{"formula": "InAlGa4N2As4", "sg": "P1, No. 1", "xc": "SOGGA11", "density of states within about 0.4 eV of the Fermi level [states/eV per atom]": 0.077, "energy of mixing from Ga2AlNAs2 and Ga2InNAs2 in the Cm structure [meV/atom]": 8.002}
{"formula": "ZrIn2F6", "sg": "P-3m1, No. 164", "xc": "r²SCANh", "calculated band gap [eV]": 4.0}